Computed values

At the DFT (r2SCAN) level, In₂Te (Cmcm, no. 63) shows a mean atomic volume of 30.7 Å³/atom. According to SCAN+rVV10, LiZnBiF₆ (P3, no. 143) has a mean atomic volume of 11.2 Å³/atom. At the r2SCAN+D3(BJ) level, Rb₂Ag₂ThO₄ (C2/m, no. 12) shows a mean atomic volume of 19.2 Å³/atom. According to EAM (force field), MgZr (P4/nmm, no. 129) (remark: doubtful: it relaxed to a cell whose proportions differ from the given one's by over 8%) has a mean atomic volume of 22.2 Å³/atom.